| formula | space group | theory | result |
|---|---|---|---|
| PrPdSn | Pnma | r2SCAN | Pd–Sn nearest-neighbor distance 2.73 angstrom; Pr–Pd nearest-neighbor distance 3.17 angstrom |
| C7H9CuIN | C2/c | r2SCAN+rVV10 | H–C nearest-neighbor distance 1.09 angstrom; N–C nearest-neighbor distance 1.34 angstrom; closest C–C contact distance 1.39 angstrom; N–Cu nearest-neighbor distance 2.00 angstrom; Cu–I nearest-neighbor distance 2.62 angstrom |
| MoRuGe | P-6m2 | r2SCAN | Ru–Ge nearest-neighbor distance 2.44 angstrom; closest Mo–Mo contact distance 2.81 angstrom |
| monoclinic K₂NpO₂Br₄ | C2/m, #12 | r2SCAN+U | Np–O nearest-neighbor distance 1.74 angstrom; Np–Br nearest-neighbor distance 2.83 angstrom; K–Br nearest-neighbor distance 3.42 angstrom |
| orthorhombic Mg₅ZrIr₆ | Cmmm, #65 | r2SCAN | Mg–Ir nearest-neighbor distance 2.68 angstrom; Zr–Ir nearest-neighbor distance 2.72 angstrom |
| Sc11Pt4Ga9 | Cmmm | r2SCAN | Sc–Pt nearest-neighbor distance 2.63 angstrom; closest Ga–Ga contact distance 2.76 angstrom; Pt–Ga nearest-neighbor distance 2.78 angstrom; Sc–Ga nearest-neighbor distance 2.89 angstrom |
| monoclinic Pd₅Bi₂Sb₂ | C2/m, #12 | r2SCAN | Pd–Sb nearest-neighbor distance 2.74 angstrom; Pd–Bi nearest-neighbor distance 2.79 angstrom |
| monoclinic In₂GaI₈ | C2/m, #12 | r2SCAN+rVV10 | In–I nearest-neighbor distance 2.69 angstrom; Ga–I nearest-neighbor distance 2.96 angstrom |
| Pt12Ga3Si | P4/mmm | r2SCAN | closest Pt–Pt contact distance 2.72 angstrom; Pt–Si nearest-neighbor distance 2.72 angstrom; Pt–Ga nearest-neighbor distance 2.73 angstrom |
| Ti5Ta2Rh | Fmm2 | r2SCAN | closest Ti–Ti contact distance 2.68 angstrom; Ti–Ta nearest-neighbor distance 2.72 angstrom; Ti–Rh nearest-neighbor distance 2.76 angstrom |
| triclinic C₂₃H₂₄Cl₂CoN₅O₂P | P1, #1 | r2SCAN+rVV10 | N–H nearest-neighbor distance 1.04 angstrom; H–C nearest-neighbor distance 1.08 angstrom; C–O nearest-neighbor distance 1.24 angstrom; N–C nearest-neighbor distance 1.33 angstrom; closest N–N contact distance 1.36 angstrom; closest C–C contact distance 1.38 angstrom |
| monoclinic SnSbSe₄ | C2/m, #12 | r2SCAN+rVV10 | Sn–Se nearest-neighbor distance 2.72 angstrom; Sb–Se nearest-neighbor distance 2.77 angstrom |
| V12W3Mo | P4/mmm | r2SCAN | closest V–V contact distance 2.62 angstrom; V–W nearest-neighbor distance 2.62 angstrom; V–Mo nearest-neighbor distance 2.63 angstrom |
| Sr2FeHfO6 | C2/m | r2SCAN+U | Fe–O nearest-neighbor distance 1.88 angstrom; Hf–O nearest-neighbor distance 2.00 angstrom; Sr–O nearest-neighbor distance 2.51 angstrom |
| monoclinic Y₅Ge₂O₁₂ | C2/m, #12 | r2SCAN | Ge–O nearest-neighbor distance 1.86 angstrom; Y–O nearest-neighbor distance 2.27 angstrom |
| orthorhombic YNi₆Pd₆ | Immm, #71 | r2SCAN | closest Ni–Ni contact distance 2.45 angstrom; Ni–Pd nearest-neighbor distance 2.54 angstrom; Y–Pd nearest-neighbor distance 2.91 angstrom |
| trigonal Ba₃SrBe₂O₆ | P3̄m1, #164 | r2SCAN | Be–O nearest-neighbor distance 1.53 angstrom; Sr–O nearest-neighbor distance 2.43 angstrom; Ba–O nearest-neighbor distance 2.67 angstrom |
| tetragonal Sr₂Ni₃AgSb₄ | P4̄m2, #115 | r2SCAN | Ni–Sb nearest-neighbor distance 2.54 angstrom; Ag–Sb nearest-neighbor distance 2.73 angstrom; Sr–Sb nearest-neighbor distance 3.41 angstrom |
| cubic KAmO₃ | Pm3̄m, #221 | r2SCAN | Am–O nearest-neighbor distance 2.12 angstrom; K–O nearest-neighbor distance 2.99 angstrom |
| C11H11BF2O3S | P-1 | r2SCAN+rVV10 | C–H nearest-neighbor distance 1.08 angstrom; C–O nearest-neighbor distance 1.30 angstrom; B–F nearest-neighbor distance 1.38 angstrom; closest C–C contact distance 1.38 angstrom; C–S nearest-neighbor distance 1.73 angstrom |
| TaPdPt4 | C2/m | r2SCAN | Ta–Pt nearest-neighbor distance 2.73 angstrom; closest Pt–Pt contact distance 2.76 angstrom; Pd–Pt nearest-neighbor distance 2.77 angstrom |
| TlCdI3 | Pnma | r2SCAN+rVV10 | Cd–I nearest-neighbor distance 2.88 angstrom; Tl–I nearest-neighbor distance 3.54 angstrom |
| stannite Cu₂FeSnS₄ | - | r2SCAN | Cu–S nearest-neighbor distance 2.30 angstrom; Fe–S nearest-neighbor distance 2.32 angstrom; Sn–S nearest-neighbor distance 2.45 angstrom |
| FrCaAlF6 | Imma | r2SCAN | Al–F nearest-neighbor distance 1.80 angstrom; Ca–F nearest-neighbor distance 2.21 angstrom; Fr–F nearest-neighbor distance 3.07 angstrom |